Q: What does r2SCAN give for HfO$_2$:Sr (Pca2₁, 3.12% cation-site substitution, 1.56% of O sites vacant for charge balance) ((111) film, +2% biaxial strain, one Hf$_{31}$SrO$_{63}$ SQS) (remark: not checked against measurements)?
A: The mean static permittivity (at fixed strain) is 24.5, the static permittivity normal to the film (at fixed strain) is 22.7, the mean optical permittivity is 4.64, the static permittivity along the long axis a (at fixed strain) is 20.9, the static permittivity along b (at fixed strain) is 26.1 and the static permittivity along the polar axis c (at fixed strain) is 26.4.

Q: What does r2SCAN give for Si-doped t-Hf$_{0.5}$Zr$_{0.5}$O$_2$ (P42/nmc) with 6.25% cation substitution and 1.56% of O sites vacant, the vacancies left uncompensated (unstressed, disorder represented by a single Hf$_{15}$Zr$_{15}$Si$_2$O$_{63}$ quasirandom cell) (remark: the same calculation in r2SCAN+rVV10 missed its lab check; the tetragonal cell is distorted, and is tetragonal only on average; the cell is held, and may deform if free)?
A: The mean static permittivity (at fixed strain) is 66.7, the lowest principal static permittivity (at fixed strain) is 19.2, the middle principal static permittivity (at fixed strain) is 50.0 and the highest principal static permittivity (at fixed strain) is 130.9.

Q: What does r2SCAN give for polar orthorhombic (Pca21) HfO2 with Al on 12.5% of the cation sites and compensating vacancies on 3.12% of the O sites ((111) film at -2% biaxial strain, one quasi-random Hf28Al4O62 cell) (remark: not checked against measurements; a more distorted form of the stress-free polar phase is lower)?
A: The mean static permittivity (at fixed strain) is 23.0, the static permittivity normal to the film (at fixed strain) is 24.6, the mean optical permittivity is 4.49, the static permittivity along the long axis a (at fixed strain) is 17.9, the static permittivity along b (at fixed strain) is 23.9 and the static permittivity along the polar axis c (at fixed strain) is 27.0.

Q: What does r2SCAN give for monoclinic (P21/c) Hf0.5Zr0.5O2 with C on 12.5% of the cation sites (stress-free, one quasi-random Hf14Zr14C4O64 cell)?
A: The mean static permittivity (at fixed strain) is 16.1, the lowest principal static permittivity (at fixed strain) is 14.9, the middle principal static permittivity (at fixed strain) is 16.0 and the highest principal static permittivity (at fixed strain) is 17.3.

Q: What does PBEsol give for perovskite SrTiO3 with 1 Sc for Ti and 1 Nb for Ti in 4 formula units (lowest arrangement found, stress-free, space group P1, pseudocubic axes a ≤ b ≤ c, single domain at 0 K and fixed strain) (remark: the same calculation in r2SCAN+rVV10 missed its lab check; functionals disagree on how polar it is; the cell is polar, so this may be a frozen ferroelectric's response; omits the quantum motion that keeps real SrTiO3 non-polar)?
A: The mean static permittivity is 107, the static permittivity along a is 79.1, the static permittivity along b is 91.7 and the static permittivity along c is 150.

Q: What does r2SCAN+rVV10 give for the P42/nmc tetragonal modification of Hf$_{0.5}$Zr$_{0.5}$O$_2$ (Hf$_{16}$Zr$_{16}$O$_{64}$ SQS supercell, one configuration, matched to the polar phase's (101) plane at -2% biaxial strain, own lowest-energy orientation) (remark: this method missed its lab check)?
A: The mean static permittivity (at fixed strain) is 42.5, the static permittivity normal to the film (at fixed strain, with its fourfold axis at about 45° to the film's normal) is 43.7, the lowest principal static permittivity (at fixed strain) is 17.2, the middle principal static permittivity (at fixed strain) is 47.9 and the highest principal static permittivity (at fixed strain) is 62.4.

Q: What does r2SCAN+rVV10 with PBEsol's Born charges and ε∞ give for perovskite SrHfO3 ((001) film at +3% biaxial strain, space group Pnma, pseudocubic axes a ≤ b, single domain at 0 K and fixed strain) (remark: not checked against measurements)?
A: The mean static permittivity is 45.2, the static permittivity normal to the film is 25.4, the static permittivity along a is 55.2, the static permittivity along b is 55.2 and the static permittivity along c is 25.4.

Task: estimate the LDA result for monoclinic P21/c HfO$_2$ with 9.38% cation-site Pb doping and 4.69% of O sites vacant for charge compensation (unstressed, disorder represented by a single Hf$_{29}$Pb$_3$O$_{61}$ quasirandom cell).
Answer: mean static permittivity (at fixed strain) 19.6, lowest principal static permittivity (at fixed strain) 16.7, middle principal static permittivity (at fixed strain) 20.7 and highest principal static permittivity (at fixed strain) 21.4

Task: estimate the LDA result for Ge-substituted ZrO$_2$ with the tetragonal P42/nmc structure and an Ge cation fraction of 6.25% (Zr$_{30}$Ge$_2$O$_{64}$ SQS supercell, one configuration, matched to the polar phase's (001) plane at -1% biaxial strain, own lowest-energy orientation) (remark: the same calculation in r2SCAN+rVV10 missed its lab check).
Answer: mean static permittivity (at fixed strain) 35.1, static permittivity normal to the film (at fixed strain, with its fourfold axis in the film's plane) 42.4, lowest principal static permittivity (at fixed strain) 20.7, middle principal static permittivity (at fixed strain) 41.6 and highest principal static permittivity (at fixed strain) 42.9

Q: What does PBEsol give for Hf$_{0.5}$Zr$_{0.5}$O$_2$ in the monoclinic P21/c phase with cation-site fractions of 3.12% Y and 3.12% Sc and a compensating O-site vacancy fraction of 1.56% (unstressed, disorder represented by a single Hf$_{15}$Zr$_{15}$YScO$_{63}$ quasirandom cell)?
A: The mean static permittivity (at fixed strain) is 19.1, the lowest principal static permittivity (at fixed strain) is 16.0, the middle principal static permittivity (at fixed strain) is 19.9 and the highest principal static permittivity (at fixed strain) is 21.6.

Q: What does LDA give for the tetragonal (P42/nmc) phase of HfO$_2$ doped with Sr on 6.25% of cation sites, with 3.12% of the O sites vacant for charge compensation (unstressed, disorder represented by a single Hf$_{30}$Sr$_2$O$_{62}$ quasirandom cell) (remark: the same calculation in r2SCAN+rVV10 missed its lab check; the tetragonal cell is distorted, and is tetragonal only on average; linear only in small fields)?
A: The mean static permittivity (at fixed strain) is 35.3, the lowest principal static permittivity (at fixed strain) is 26.9, the middle principal static permittivity (at fixed strain) is 32.5 and the highest principal static permittivity (at fixed strain) is 46.5.

Task: estimate the r2SCAN result for vacancy-compensated P42/nmc HfO$_2$ with 12.5 cation% Y and 3.12% of the O sites empty (dopants filling adjacent cation layers in sequence, layer normal along c of the polar phase) (supercell of Hf$_{28}$Y$_4$O$_{62}$, σ$_{ij}$ = 0 for all components) (remark: the same calculation in r2SCAN+rVV10 missed its lab check; the tetragonal cell is distorted, and is tetragonal only on average).
Answer: mean static permittivity (at fixed strain) 29.3, lowest principal static permittivity (at fixed strain) 23.5, middle principal static permittivity (at fixed strain) 31.8 and highest principal static permittivity (at fixed strain) 32.5

Q: What does r2SCAN give for monoclinic P21/c Hf$_{0.5}$Zr$_{0.5}$O$_2$ with 3.12% cation-site Co doping and 1.56% of O sites vacant for charge compensation (unstressed, disorder represented by a single Zr$_{16}$Hf$_{15}$CoO$_{63}$ quasirandom cell)?
A: The mean static permittivity (at fixed strain) is 18.6, the lowest principal static permittivity (at fixed strain) is 15.6, the middle principal static permittivity (at fixed strain) is 19.5 and the highest principal static permittivity (at fixed strain) is 20.8.

Task: estimate the HSE06 result for the tetragonal (P42/nmc) phase of Hf$_{0.5}$Zr$_{0.5}$O$_2$ with cation-site Nb on 12.5% of cation sites and anion-site N on 6.25% of anion sites (unstressed, disorder represented by a single Hf$_{14}$Zr$_{14}$Nb$_4$O$_{60}$N$_4$ quasirandom cell) (remark: the same calculation in r2SCAN+rVV10 missed its lab check; the tetragonal cell is distorted, and is tetragonal only on average).
Answer: mean static permittivity (at fixed strain) 46.6, lowest principal static permittivity (at fixed strain) 19.2, middle principal static permittivity (at fixed strain) 53.6 and highest principal static permittivity (at fixed strain) 67.0

Q: What does PBEsol give for monoclinic (P21/c) Hf0.5Zr0.5O2 with Cd on 3.12% of the cation sites and compensating vacancies on 1.56% of the O sites (stress-free, one quasi-random Zr16Hf15CdO63 cell)?
A: The mean static permittivity (at fixed strain) is 19.3, the lowest principal static permittivity (at fixed strain) is 16.0, the middle principal static permittivity (at fixed strain) is 20.2 and the highest principal static permittivity (at fixed strain) is 21.7.

Q: What does LDA give for the tetragonal (P42/nmc) phase of HfO$_2$ doped with La on 6.25% of cation sites, with 1.56% of the O sites vacant for charge compensation (Hf$_{30}$La$_2$O$_{63}$ SQS supercell, one configuration, matched to the polar phase's (001) plane at -1% biaxial strain, own lowest-energy orientation) (remark: the same calculation in r2SCAN+rVV10 missed its lab check; the tetragonal cell is distorted, and is tetragonal only on average)?
A: The mean static permittivity (at fixed strain) is 30.3, the static permittivity normal to the film (at fixed strain, with its fourfold axis in the film's plane) is 36.8, the lowest principal static permittivity (at fixed strain) is 23.4, the middle principal static permittivity (at fixed strain) is 28.0 and the highest principal static permittivity (at fixed strain) is 39.6.

Task: estimate the r2SCAN+rVV10 with PBEsol's Born charges and ε∞ result for Hf-doped anatase TiO$_2$ (1 Hf replacing Ti per 8 f.u.) ((101) film at -2% biaxial strain, space group Cm, the ideal anatase cell's axes, single domain at 0 K and fixed strain) (remark: this method missed its lab check).
Answer: mean static permittivity 43.1, static permittivity normal to the film 64.4, static permittivity along a 62.2, static permittivity along b 42.4 and static permittivity along c 24.7

Q: What does PBEsol give for the P42/nmc tetragonal modification of ZrO$_2$ (epitaxially strained to the (001) plane of the polar phase at -2% biaxial strain, in its own lowest-energy orientation) (remark: the same calculation in r2SCAN+rVV10 missed its lab check)?
A: The mean static permittivity (at fixed strain) is 41.1, the static permittivity normal to the film (at fixed strain, with its fourfold axis in the film's plane) is 56.1, the lowest principal static permittivity (at fixed strain) is 19.6, the middle principal static permittivity (at fixed strain) is 47.6 and the highest principal static permittivity (at fixed strain) is 56.1.

Q: What does r2SCAN+rVV10 give for ZrO$_2$:Y (Pca2₁, 12.5% cation-site substitution, 3.12% of O sites vacant for charge balance) (unstressed, disorder represented by a single Zr$_{28}$Y$_4$O$_{62}$ quasirandom cell) (remark: a more distorted form of the stress-free polar phase is lower)?
A: The mean static permittivity (at fixed strain) is 25.8, the mean optical permittivity is 4.85, the static permittivity along the long axis a (at fixed strain) is 20.6, the static permittivity along b (at fixed strain) is 25.2 and the static permittivity along the polar axis c (at fixed strain) is 31.5.

Q: What does r2SCAN+rVV10 with PBEsol's Born charges and ε∞ give for Zr-substituted perovskite SrTiO$_3$ (1 Zr on Ti sites per 4 formula units) (fully strained (001) film on SrVO$_3$, space group P4, axes a$_{pc}$ ≤ b$_{pc}$, single domain, T = 0 K, fixed strain) (remark: this method missed its lab check; for one orientation of the dopants; the cell is polar, so this may be a frozen ferroelectric's response; omits the quantum motion that keeps real SrTiO3 non-polar)?
A: The mean static permittivity is 52.5, the static permittivity normal to the film is 41.5, the static permittivity along a is 58.0, the static permittivity along b is 58.0 and the static permittivity along c is 41.5.

Q: What does r2SCAN+rVV10 with PBEsol's Born charges and ε∞ give for rutile TiO2 with 1 Si for Ti in 8 formula units ((001) film at 0% biaxial strain, space group C2/m, the ideal rutile cell's axes a ≤ b, single domain at 0 K and fixed strain) (remark: this method missed its lab check; undoped rutile TiO2 comes out much too soft)?
A: The mean static permittivity is 96.2, the static permittivity normal to the film is 118, the static permittivity along a is 85.1, the static permittivity along b is 85.1 and the static permittivity along c is 118.

Q: What does LDA give for monoclinic (P21/c) ZrO2 with Al on 12.5% of the cation sites, Ti on 6.25% of the cation sites and compensating vacancies on 3.12% of the O sites (stress-free, one quasi-random Zr26Al4Ti2O62 cell)?
A: The mean static permittivity (at fixed strain) is 19.2, the lowest principal static permittivity (at fixed strain) is 16.3, the middle principal static permittivity (at fixed strain) is 19.6 and the highest principal static permittivity (at fixed strain) is 21.8.

Task: estimate the r2SCAN+rVV10 result for Pca2₁ ZrO$_2$ with Al on 6.25% and Ta on 6.25% of the cation sites ((001) film, 0% biaxial strain, one Zr$_{28}$Al$_2$Ta$_2$O$_{64}$ SQS) (remark: not checked against measurements).
Answer: mean static permittivity (at fixed strain) 25.9, static permittivity normal to the film (at fixed strain) 29.4, mean optical permittivity 5.00, static permittivity along the long axis a (at fixed strain) 20.6, static permittivity along b (at fixed strain) 27.7 and static permittivity along the polar axis c (at fixed strain) 29.4

Task: estimate the LDA result for polar orthorhombic (Pca21) HfO2 ((111) film at -1% biaxial strain) (remark: not checked against measurements).
Answer: mean static permittivity (at fixed strain) 20.5, static permittivity normal to the film (at fixed strain) 21.2, mean optical permittivity 5.17, static permittivity along the long axis a (at fixed strain) 18.5, static permittivity along b (at fixed strain) 22.6 and static permittivity along the polar axis c (at fixed strain) 20.4

Task: estimate the LDA result for vacancy-compensated N-doped tetragonal HfO$_2$ (P42/nmc), with N on 3.12% of anion sites and vacancies on 1.56% of O sites (pseudomorphic to the polar phase's (111) plane biaxially strained by 0%, adopting its own minimum-energy orientation, Hf$_{32}$O$_{61}$N$_2$ cell) (remark: the same calculation in r2SCAN+rVV10 missed its lab check; the tetragonal cell is distorted, and is tetragonal only on average).
Answer: mean static permittivity (at fixed strain) 37.1, static permittivity normal to the film (at fixed strain, with its fourfold axis at about 55° to the film's normal) 32.4, lowest principal static permittivity (at fixed strain) 20.4, middle principal static permittivity (at fixed strain) 38.1 and highest principal static permittivity (at fixed strain) 52.8

Q: What does r2SCAN+rVV10 give for orthorhombic Pca2_1 HfO$_2$ with La and Gd on 3.12% and 3.12% of the cation sites and compensating V_O on 1.56% of the O sites (unstressed, disorder represented by a single Hf$_{30}$LaGdO$_{63}$ quasirandom cell)?
A: The mean static permittivity (at fixed strain) is 21.5, the static permittivity along the long axis a (at fixed strain) is 19.4, the static permittivity along b (at fixed strain) is 22.5 and the static permittivity along the polar axis c (at fixed strain) is 22.6.

Task: estimate the r2SCAN result for monoclinic P21/c ZrO$_2$ with 6.25% cation-site Al doping and 1.56% of O sites vacant for charge compensation (Zr$_{30}$Al$_2$O$_{63}$ SQS supercell, one configuration, matched to the polar phase's (001) plane at +2% biaxial strain, own lowest-energy orientation) (remark: not checked against measurements).
Answer: mean static permittivity (at fixed strain) 19.4, static permittivity normal to the film (at fixed strain, with its long axis in the film's plane and its twofold axis in the film's plane) 21.8, mean optical permittivity 4.71, lowest principal static permittivity (at fixed strain) 16.6, middle principal static permittivity (at fixed strain) 19.7 and highest principal static permittivity (at fixed strain) 22.1

Q: What does LDA give for rutile TiO2 with 2 La for Ti and 1 O vacancy in 16 formula units (lowest arrangement found, stress-free, space group P1, the ideal rutile cell's axes a ≤ b, single domain at 0 K and fixed strain) (remark: the same calculation in r2SCAN+rVV10 missed its lab check; the rutile cell is partly reconstructed; the rutile cell can't hold a distortion that may lower it; the cell is polar, so this may be a frozen ferroelectric's response; undoped rutile TiO2 comes out much too soft)?
A: The mean static permittivity is 73.1, the static permittivity along a is 55.1, the static permittivity along b is 67.3 and the static permittivity along c is 96.8.

Q: What does LDA give for ZrO$_2$:Be (Pca2₁, 3.12% cation-site substitution, 1.56% of O sites vacant for charge balance) ((001) film, +2% biaxial strain, one Zr$_{31}$BeO$_{63}$ SQS) (remark: not checked against measurements)?
A: The mean static permittivity (at fixed strain) is 27.6, the static permittivity normal to the film (at fixed strain) is 29.8, the mean optical permittivity is 5.39, the static permittivity along the long axis a (at fixed strain) is 23.0, the static permittivity along b (at fixed strain) is 30.1 and the static permittivity along the polar axis c (at fixed strain) is 29.8.

Q: What does r2SCAN give for monoclinic P21/c ZrO$_2$ with 6.25% cation-site La doping and 1.56% of O sites vacant for charge compensation (Zr$_{30}$La$_2$O$_{63}$ SQS supercell, one configuration, matched to the polar phase's (001) plane at +2% biaxial strain, own lowest-energy orientation) (remark: not checked against measurements)?
A: The mean static permittivity (at fixed strain) is 21.2, the static permittivity normal to the film (at fixed strain, with its long axis in the film's plane and its twofold axis in the film's plane) is 24.0, the mean optical permittivity is 4.79, the lowest principal static permittivity (at fixed strain) is 18.0, the middle principal static permittivity (at fixed strain) is 21.6 and the highest principal static permittivity (at fixed strain) is 24.0.

Q: What does LDA give for monoclinic P21/c HfO$_2$ co-doped with Sc (3.12%) and Nb (3.12%) on the cation sublattice (unstressed, disorder represented by a single Hf$_{30}$ScNbO$_{64}$ quasirandom cell)?
A: The mean static permittivity (at fixed strain) is 17.9, the lowest principal static permittivity (at fixed strain) is 14.5, the middle principal static permittivity (at fixed strain) is 18.5 and the highest principal static permittivity (at fixed strain) is 20.6.

Q: What does r2SCAN+rVV10 give for monoclinic P21/c HfO$_2$ with 6.25% cation-site Gd doping and 1.56% of O sites vacant for charge compensation (Hf$_{30}$Gd$_2$O$_{63}$ SQS supercell, one configuration, matched to the polar phase's (111) plane at -2% biaxial strain, own lowest-energy orientation) (remark: not checked against measurements; the monoclinic phase is strongly distorted)?
A: The mean static permittivity (at fixed strain) is 21.7, the static permittivity normal to the film (at fixed strain, with its long axis at about 55° to the film's normal, its twofold axis at about 55° to the film's normal and the normal within its acute angle) is 22.5, the mean optical permittivity is 4.55, the lowest principal static permittivity (at fixed strain) is 16.5, the middle principal static permittivity (at fixed strain) is 21.1 and the highest principal static permittivity (at fixed strain) is 27.4.